TiN on 1.8 nm HfO2 and 0.74 nm SiO2, oxygen plane with 1 N
functional: drift-diffusion with the PBEsol barrier (HSE06 oxide band edges)
threshold voltage: -0.272 V
channel charge: 15.3 10¹²/cm²